Compound	Case	Theory	Remark	Result
clean W(110) surface	reaction Hf(NMe2)4 → C8H23HfN4* + H* (by C-H scission; Hf(NMe2)4 = tetrakis(dimethylamido)hafnium) at a full inhibitor layer of phenol (bound by phenol → C6H5O* + ½ H2; 2.7 per nm²), less one molecule per cell,, 1.48 nm² supercell, gas pressure 10 Pa	transition-state theory on optB88-vdW//r2SCAN+rVV10	not checked against measurements; an unconfirmed saddle; with estimated vibrations	log10 k_r (reverse reaction, k_r in s⁻¹) at 250 °C 4.0; log10 of the reaction probability per surface collision at 250 °C -5.6
monoclinic HfO2(001) after amination to coverages of 3.8 nm⁻² bridging NH2 and 3.8 nm⁻² bridging OH	reaction O-H* + HfCl4 → O-HfCl3* + HCl at a full inhibitor layer of butanethiol (bound by BuSH + NH2* → C4H9S* + NH3; 3.8 per nm²), 1.06 nm² supercell, gas pressure 10 Pa	transition-state theory on r2SCAN+rVV10	not checked against measurements; from a constrained structure, not a true saddle; other bonds change too; the slab has a lower form; the top is only an upper limit; the top may be a constrained point on the way into the layer; with estimated vibrations	log10 of the site-normalised net rate (s⁻¹) at 150 °C, parallel reactions not considered -3.9; log10 of the site-normalised net rate (s⁻¹) at 250 °C, parallel reactions not considered -3.3; log10 of the site-normalised net rate (s⁻¹) at 350 °C, parallel reactions not considered -2.9
distorted bare cubic TaN(100) surface	reaction Mo(cht)(CO)3 → C10H7MoO3* + H* (by C-H scission, on the surface's metal atoms; Mo(cht)(CO)3 = tricarbonyl(cycloheptatriene)molybdenum), 1.54 nm² supercell, gas pressure 10 Pa	transition-state theory on rev-vdW-DF2//r2SCAN+rVV10	this method missed its lab check on sticking probabilities; a structure isn't fully relaxed; assumes that the H is carried off; its electronic state is in doubt; the adsorbed molecule has a nearly broken bond; the ideal slab's distortion is peculiar to this cell	log10 of the site-normalised net rate (s⁻¹) at 150 °C, parallel reactions not considered 3.1; log10 of the site-normalised net rate (s⁻¹) at 250 °C, parallel reactions not considered 4.1; log10 of the site-normalised net rate (s⁻¹) at 350 °C, parallel reactions not considered 4.1; log10 of the site-normalised net rate (s⁻¹) at 450 °C, parallel reactions not considered 4.1
amorphous RuO2 film on Ru(0001) bearing 3.8 OH/nm² (model of the native oxide on Ru)	reaction O-H* + Ru(tmm)(CO)3 → O-Ru(CO)3(tmm·H)* (Ru(tmm)(CO)3 = tricarbonyl(trimethylenemethane)ruthenium) at a full inhibitor layer of 3-hexyne (bound by hexyne → C6H10*; 0.6 per nm²), surface cell area 1.57 nm²	r2SCAN+rVV10	not checked against measurements; one patch of a glass that a learned potential made	energy of the adsorbed products relative to the separated reactants -1.55 eV
NiSi(010) without adsorbates, in the Pnma convention that takes b as the shortest axis	reaction [C6H5N]H* + Ru(EtCp)2 → [C6H5N]Ru(EtCp)* + EtCpH (Ru(EtCp)2 = bis(ethylcyclopentadienyl)ruthenium) at a full inhibitor layer of aniline (bound by aniline → C6H6N* + H*; 2.7 per nm²), less one molecule per cell,, 1.13 nm² supercell, gas pressure 10 Pa	transition-state theory on r2SCAN+rVV10	not checked against measurements; crowded by its periodic images; from a constrained structure, not a true saddle; the slab has a lower form; with estimated vibrations	log10 of the first-order pre-exponential factor for reaction of the adsorbed species in s⁻¹ at 250 °C 13.0; base-10 logarithm of the unimolecular rate constant from the adsorbed state in s⁻¹ at 250 °C -25.4
amorphous Si3N4 with surface densities of 4.3 NH2 and 4.3 NH per nm²	reaction [C8H17O3P]H* + Hf(NMe2)4 → [C8H17O3P]Hf(NMe2)3* + HNMe2 (Hf(NMe2)4 = tetrakis(dimethylamido)hafnium) at a full inhibitor layer of octylphosphonic acid (bound by OctPO3H2 + NH2* → PC8H18O3* + NH3; 4.3 per nm²), less one molecule per cell,, 1.16 nm² supercell, gas pressure 10 Pa	transition-state theory on HSE06-D3(BJ)//r2SCAN+rVV10	not checked against measurements; from a constrained structure, not a true saddle; its edge-sharing tetrahedra may be unusually reactive; one patch of a glass that a learned potential made; the reference layer relaxed to a lower form; the slab has a lower form; with estimated vibrations	Arrhenius activation energy E_a with the adsorbed state as initial state, T = 250 °C 1.31 eV; base-10 logarithm of the unimolecular rate constant from the adsorbed state in s⁻¹ at 250 °C -4.1; log10 k_r (reverse reaction, k_r in s⁻¹) at 250 °C 4.5; log10 of the reaction probability per surface collision at 250 °C -17.8
methylated amorphous SiO2 (a model of SiOCH), with 2.8 Si-CH3 and 1.4 OH per nm², carrying the product of O-H* + Mo(PhEt)2 → O-Mo(PhEt)(PhEt·H)*	reaction Mo(PhEt)(PhEt·H)* + H2 → MoH(PhEt)* + PhEt·H2, surface cell area 1.45 nm²	r2SCAN+rVV10	not checked against measurements; a lower path may exist; one patch of a glass that a learned potential made; the precursor's own reaction is doubtful; the slab may have a lower form	E_a from the adsorbed state 0.89 eV; ΔE‡ relative to the separated reactants 0.82 eV
OH-terminated amorphous Al2O3 (7.2 OH nm⁻²)	MoCl5 adsorbed on a full inhibitor layer of butyltrihydroxysilane (bound by Si(nBu)(OH)3 + OH* → SiC4H11O3* + H2O; 3.6 per nm²), surface cell area 1.11 nm²	r2SCAN+rVV10	one patch of a glass that a learned potential made; the slab has a lower form	closest Mo···H contact, Mo of the molecule to H of an inhibitor 3.00 Å; q_Bader of the adsorbed molecule 0.00 e
dimerized Si(100)-(2×1) slab bearing one NH2 per dimer along one side of the row and one H per dimer along the other	reaction [C4H9S]* + Ru(EtCp)2 → EtCp* + [C4H9S]Ru(EtCp) (Ru(EtCp)2 = bis(ethylcyclopentadienyl)ruthenium) at a full inhibitor layer of butanethiol (bound by BuSH + NH2* → C4H9S* + NH3; 3.4 per nm²), less one molecule per cell,, surface cell area 1.18 nm²	r2SCAN+rVV10	not checked against measurements; a higher saddle may lie on the way; crowded by its periodic images; from a constrained structure, not a true saddle	E_a from the adsorbed state 3.80 eV
clean Cu(111) surface	reaction SiH3(NSi2H6) → SiH3* + NSi2H6* at a full inhibitor layer of aniline (bound by aniline → C6H6N* + ½ H2; 5.4 per nm²), less one molecule per cell,, 1.48 nm² supercell, gas pressure 10 Pa	transition-state theory on optB88-vdW//r2SCAN+rVV10	not checked against measurements; the inhibitors move aside, over an unknown barrier; with estimated vibrations	base-10 logarithm of the unimolecular rate constant from the adsorbed state in s⁻¹ at 250 °C -4.7
pristine (100) surface of TiN	reaction MoO2Cl2 → MoO2Cl2* (between the inhibitors) at a full inhibitor layer of butanoic acid (bound by nPrCOOH → C4H7O2* + ½ H2; 5.6 per nm²), less one molecule per cell,, surface cell area 1.78 nm²	r2SCAN+rVV10	not checked against measurements; the adsorbed precursor is ionized, so this holds only at about one per cell; the top may be a constrained point on the way into the layer	E_a from the adsorbed state 0.09 eV
OH-terminated amorphous TiO2 (4.1 OH nm⁻²)	reaction [C5H7O2]* + TiCl4 → Cl* + [C5H7O2]TiCl3* at a full inhibitor layer of acetylacetone (enol) (bound by Hacac + OH* → C5H7O2* + H2O; 2.0 per nm²), less one molecule per cell,, surface cell area 1.46 nm²	ωB97M-V//r2SCAN+rVV10	not checked against measurements; from a constrained structure, not a true saddle; one patch of a glass that a learned potential made	ΔE‡ relative to the separated reactants -0.36 eV; E_a from the adsorbed state 0.63 eV
Si0.5Ge0.5(100) with OH on each dimer's Si and H on its Ge, on alternate sides of the row	reaction O-H* + MoO2Cl2 → O-MoOCl2(OH)*, surface cell area 1.22 nm²	r2SCAN+rVV10	this method missed its lab check on barriers; a lower, reacted state exists; one random arrangement of the alloy	E_a from the adsorbed state 0.97 eV
clean Ru(0001) surface	reaction Si(NCO)4 → Si(NCO)3* + NCO*, 1.01 nm² supercell, gas pressure 10 Pa	transition-state theory on rev-vdW-DF2//r2SCAN+rVV10	this method missed its lab check on sticking probabilities; a lower path may exist	Arrhenius activation energy E_a with the adsorbed state as initial state, T = 250 °C 0.91 eV; base-10 logarithm of the unimolecular rate constant from the adsorbed state in s⁻¹ at 250 °C 4.4; log10 k_r (reverse reaction, k_r in s⁻¹) at 250 °C 5.4; lg(r_f / s⁻¹) per site, reverse reaction excluded, T = 250 °C 4.0
a-MoO3 surface (4.1 OH nm⁻²) representing the native oxide of molybdenum	reaction C6H6N* + H2 → aniline + H* at a full inhibitor layer of aniline (bound by aniline + OH* → C6H6N* + H2O; 2.7 per nm²), surface cell area 1.46 nm²	r2SCAN+rVV10	this method missed its lab check on layers' densities and losses; one patch of a glass that a learned potential made	energy of the adsorbed products relative to the separated reactants 0.39 eV
amorphous WO3 slab with a surface OH density of 4.1 per nm², modeling the native oxide on tungsten	tetrakis(dimethylamido)molybdenum adsorbed, 1.46 nm² supercell, gas pressure 10 Pa	transition-state theory on HSE06-D3(BJ)//r2SCAN+rVV10	not checked against measurements; one patch of a glass that a learned potential made	log10 θ_eq of the intact molecule at 250 °C, neglecting reactions -6.5
adsorbate-free (111) surface of CoSi2 whose outermost trilayer is Si-Co-Si	MoO2Cl2 adsorbed on a full inhibitor layer of aniline (bound by aniline → C6H6N* + H*; 3.6 per nm²), less one molecule per cell,, surface cell area 1.10 nm²	transition-state theory on rev-vdW-DF2//r2SCAN+rVV10	not checked against measurements; with estimated vibrations	Arrhenius E_des for intact molecular desorption at 400 °C 2.21 eV; log10 of the rate constant for non-dissociative desorption in s⁻¹ at 250 °C -2.1; log10 of the rate constant for non-dissociative desorption in s⁻¹ at 400 °C 2.7; log10 of the rate constant for non-dissociative desorption in s⁻¹ at 550 °C 5.7
hydroxylated monoclinic ZrO2(-111), with 4.5 bridging OH per nm², carrying the product of O-H* + Mo(NtBu)2(NMe2)2 → O-Mo(NtBu)2(NMe2)* + HNMe2	reaction Mo(NtBu)2(NMe2)* + H2 → MoH(NtBu)2* + HNMe2, surface cell area 1.33 nm²	HSE06-D3(BJ)//r2SCAN+rVV10	not checked against measurements	E_a from the adsorbed state 1.73 eV; ΔE‡ relative to the separated reactants 1.61 eV; energy of the adsorbed products relative to the separated reactants -0.20 eV; reaction energy including product desorption, relative to the separated reactants 0.74 eV; E_des of the gaseous product 0.94 eV
Mo(110)-(2×1)-O (0.5 ML, threefold hollow sites)	reaction Hf(NMe2)4 → C8H23HfN4* + H* (by C-H scission, on the surface's metal atoms; Hf(NMe2)4 = tetrakis(dimethylamido)hafnium) at a full inhibitor layer of butanethiol (bound by BuSH → C4H9S* + ½ H2; 5.0 per nm²), less one molecule per cell,, 1.82 nm² supercell, gas pressure 10 Pa	transition-state theory on optB88-vdW//r2SCAN+rVV10	not checked against measurements; an unconfirmed saddle; the inhibitors move aside, over an unknown barrier; the reference layer relaxed to a lower form; with estimated vibrations	Arrhenius activation energy E_a with the adsorbed state as initial state, T = 250 °C 1.58 eV; base-10 logarithm of the unimolecular rate constant from the adsorbed state in s⁻¹ at 250 °C -7.4; log10 of the reaction probability per surface collision at 250 °C -18.5
(0001)-oriented hexagonal La2O3 with a hydroxyl-terminated surface carrying 10.0 OH sites per nm²	reaction O-H* + Ru(tmm)(CO)3 → O-Ru(CO)3(tmm·H)* (Ru(tmm)(CO)3 = tricarbonyl(trimethylenemethane)ruthenium), surface cell area 1.20 nm²	ωB97M-V//r2SCAN+rVV10	r2SCAN+rVV10 missed its lab check on barriers; includes a rearrangement of the surface; the saddle may be that of another motion; the slab has a lower form; the surface has many forms, and lower ones may exist	E_a from the adsorbed state 1.22 eV